tetragonal Al3ZnFeMn (space group I4/mmm) was studied in PET-OMat-S (machine-learned potential) (remark: doubtful: it relaxed to a cell whose proportions differ from the given one's by over 8%), where its formation enthalpy equals -0.2 eV per atom.
Within MACE-MPA-0 (machine-learned potential), tetragonal ordered BiOCl0.5Br0.5 (space group P4mm) (remark: doubtful: it relaxed to a cell whose proportions differ from the given one's by over 8%) is found to have a formation enthalpy of -1.4 eV per atom.
triclinic ordered Zn0.25Cd0.75AsP (space group P1) was studied in HSE06, where its formation enthalpy equals -0.2 eV per atom.
Within PET-MAD-S 1.6 (machine-learned potential), Hf2S (space group P-3m1) is found to have a formation enthalpy of -1.2 eV per atom.
Within r²SCAN, Be2GePbP4 (space group I-4) is found to have a formation enthalpy of -0.2 eV per atom.
Within BEEF-vdW, tetragonal PtLaN (space group P42/mmc) is found to have a formation enthalpy of -0.9 eV per atom.
hexagonal Fe2CuAgO4 (space group P-6m2) was studied in SCAN+rVV10 (remark: doubtful: it includes the strain energy of another functional's geometry), where its formation enthalpy equals -1.0 eV per atom.
Within MS1, CaWO4 (space group I41/a) is found to have a formation enthalpy of -2.7 eV per atom. Experimentally, it has a formation enthalpy of -1624.2 kJ/mol (scheelite, 298 K).
Within vdW-DF-cx, SrAgIn (space group C2/m) is found to have a formation enthalpy of -0.4 eV per atom.
Within HSE06, orthorhombic Pt4VMnTa2 (space group Cmmm) is found to have a formation enthalpy of -0.7 eV per atom.
Within r²SCAN, tetragonal VTi4 (space group I4/m) is found to have a formation enthalpy of 0.1 eV per atom.
Within r²SCAN, cubic AgLaMg2 (space group F-43m) is found to have a formation enthalpy of -0.2 eV per atom.
Within r2SCAN+rVV10, tetragonal Pt2HfSr (space group P4/mmm) is found to have a formation enthalpy of -1.0 eV per atom.
Within GGA-PBEsol, rhombohedral AuRb2F (space group R-3m) is found to have a formation enthalpy of -1.3 eV per atom.
Within LDA, GaSb4As5 (space group Cm) is found to have a formation enthalpy of 0.1 eV per atom.
trigonal Mn2LaO6 (space group P-31m) was studied in r²SCAN, where its formation enthalpy equals -2.4 eV per atom.
Within GGA-PBEsol, tetragonal Cu3AgY2 (space group P4mm) is found to have a formation enthalpy of -0.2 eV per atom.
Within r²SCAN, monoclinic ordered Ga0.25In0.75As0.5P0.25Sb0.25 (space group Pm) is found to have a formation enthalpy of -0.3 eV per atom.
Within HSE06, Mg4Sc4ZnCu (space group Cmmm) is found to have a formation enthalpy of -0.2 eV per atom.
rhombohedral ordered Na0.8Li0.2I (space group R-3m) was studied in r²SCAN, where its formation enthalpy equals -1.6 eV per atom.
orthorhombic LiNO2 (space group Imm2) was studied in PBEsol+D3(BJ), where its formation enthalpy equals -1.1 eV per atom. In experiments on LiNO2 (phase not stated), the formation enthalpy is -372.4 kJ/mol, or -0.9649 eV/atom (298 K).
orthorhombic BiMg2SrSb (space group Cmcm) was studied in r²SCAN, where its formation enthalpy equals -0.7 eV per atom.
cubic SnRhZrLi (space group F-43m) was studied in LDA, where its formation enthalpy equals -0.8 eV per atom.
orthorhombic B5PAs2Sb2 (space group Imm2) was studied in GGA-PBEsol, where its formation enthalpy equals 0.1 eV per atom.